Simulation summary

Compound & Space group & Functional & Result \\
\hline
PrAuBi2 & P4/nmm & r²SCAN+rVV10 & plasma frequency 4.81 eV; root-mean-square Fermi velocity 8.56 ×10⁵ m/s; ρ$_0$ × λ 20.8 ×10⁻¹⁶ Ω m²; lowest plasma frequency ω$_p$ 3.24 eV; ω$_p$,max 5.42 eV; product of bulk resistivity and mean free path (ρ$_{0λ}$) along the optimal axis 17.6 ×10⁻¹⁶ Ω m² \\
Ga$_{11}$AgBa & No. 12 & r2SCAN meta-GGA & mean atomic volume 19.9 Å3/atom \\
Hg$_3$BrF & No. 44 & r²SCAN+rVV10 & convex hull distance ΔE$_{hull}$ 103 meV/atom; E$_{coh}$ per atom 1.56 eV atom⁻¹; density 8.74 g/cm³; E$_{form}$ (SOC) -0.629 eV atom⁻¹ \\
Ti$_2$Ac$_3$LiO$_9$ & No. 164 & r2SCAN meta-GGA & mean atomic volume 12.5 Å3/atom \\
Sc6Ti7Ni16 & Fm-3m & r2SCAN meta-GGA & plasma frequency 1.68 eV; root-mean-square Fermi velocity 1.99 ×10⁵ m/s; ρ$_0$ × λ 40.2 ×10⁻¹⁶ Ω m² \\
PaCr$_2$Na$_3$S$_6$ & No. 12 & r2SCAN meta-GGA & local magnetic moment on Cr 3.35 μB; local magnetic moment on Pa 0.61 μB \\
Au$_2$Cu & No. 12 & r2SCAN meta-GGA & mean imaginary dielectric constant ε₂ due to interband transitions at wavelengths of 800 to 2500 nm 17 \\
CrV$_2$P$_3$O$_{12}$ & No. 15 & HSE06 hybrid DFT & calculated energy gap 2.33 eV \\
SnCoCaO$_4$ & No. 74 & r²SCAN+U & Curie-Weiss temperature θ$_{CW}$ -16 K \\
AuCa$_2$N & No. 63 & r2SCAN meta-GGA & real relative permittivity (n² − k²) at 633 nm 6.5; optical dielectric constant (imaginary part, 633 nm) 19 \\
Pt$_6$Ni$_2$Fe & No. 69 & r2SCAN meta-GGA & mean atomic volume 14.0 Å3/atom \\
MnZr$_2$Sc & No. 139 & r2SCAN meta-GGA & real relative permittivity (n² − k²) at 633 nm -3.0; optical dielectric constant (imaginary part, 633 nm) 27 \\